Simulation summary

[r2SCAN+rVV10] α-cristobalite SiO2(101) slab bearing 4.9 single silanols (≡Si-OH) per square nanometer of surface, band of the Si-O stretch of OH bonded to Ru and Si (one mode per cell) at the reacting site after the step O-Ru(C5H5)(CO)2* + H2O → O-Ru(OH)(CO)2* + CpH (earlier: RuCpEt(CO)2 binds at O-H and loses Et as C2H6), in-plane cell area of 1.6 nm² (remark: not checked against measurements; the product may have lower forms): infrared intensity (per cell, field normal to the surface) = 35 km/mol